Simulation summary

The recoil ejection of F from the surface of Si(100)-(2×1), with one Cl on each dimer atom, then modified (Cl replaced by F: 1.7 per nm²) (kick along the outward normal to the F atom, which has 1 F-Si bond to the surface and lies 0.44 Å below the highest atom, 1.18 nm² cell at 0 K, one trajectory after a recoil of 6.889 eV) was studied in r2SCAN molecular dynamics, where its normal component of the F kinetic energy after 6.74 fs equals 5.21 eV, its normal component of the F kinetic energy after 14.89 fs equals 3.27 eV, its normal component of the F kinetic energy after 25.29 fs equals 1.91 eV, its normal component of the F kinetic energy after 36.22 fs equals 1.26 eV, its normal component of the F kinetic energy after 52.19 fs equals 0.86 eV and its normal component of the F kinetic energy after 70.47 fs equals 0.70 eV.
The recoil ejection of F from the surface of initially clean W(110) with 7.1 F atoms added per nm² (outermost F atom with 2 F-W bonds to the surface, 5.525 eV recoil along the outward surface normal, 0.85 nm² cell, 0 K, single trajectory) was studied in r2SCAN molecular dynamics, where its normal component of the F kinetic energy after 7.43 fs equals 4.48 eV, its normal component of the F kinetic energy after 16.1 fs equals 3.01 eV, its normal component of the F kinetic energy after 24.9 fs equals 2.05 eV, its normal component of the F kinetic energy after 37.89 fs equals 1.34 eV, its normal component of the F kinetic energy after 53.38 fs equals 1.04 eV and its normal component of the F kinetic energy after 67.61 fs equals 0.90 eV.
Within r2SCAN molecular dynamics, the recoil ejection of F from the surface of initially bare TiN(100), then modified (N replaced by 3 F: 5.6 per nm²) (one trajectory with 8.328 eV imparted along the outward normal to F lying 0.02 Å below the uppermost atom and held to the surface by 1 F-Ti bond, 0.71 nm² surface cell at 0 K) (remark: the fragment may still share charge with the slab where its flight was stopped) is found to have a normal component of the F kinetic energy after 5.93 fs of 7.69 eV, a normal component of the F kinetic energy after 12.25 fs of 6.30 eV, a normal component of the F kinetic energy after 18 fs of 5.09 eV, a normal component of the F kinetic energy after 25.59 fs of 3.89 eV, a normal component of the F kinetic energy after 33.98 fs of 3.02 eV and a normal component of the F kinetic energy after 44.7 fs of 2.41 eV.